formula & space group & case & measured & functional & remark & result \\
\hline
rutile GeO2 & P42/mnm & Ca on Ge's site & - & DD-RSH-CAM & the host's gap may be too wide & (0/-1) level relative to the valence band maximum 1.70 eV; (0/-1) level's depth below the conduction band minimum 3.49 eV; (-1/-2) level relative to the valence band maximum 2.07 eV; (-1/-2) level's depth below the conduction band minimum 3.13 eV \\
c-Si & - & Zn$_{Si}$ defect & Si (Fd-3m): defect level above the valence band = 0.31 eV (for Zn, double acceptor), defect level below the conduction band = 0.77 eV (for Zn, double acceptor, 0/- transition, substitutional) & DD-RSH-CAM & may be too deep; a charge may not be stable & (-1/-2) level relative to the valence band maximum 0.85 eV; (-1/-2) level's depth below the conduction band minimum 0.24 eV \\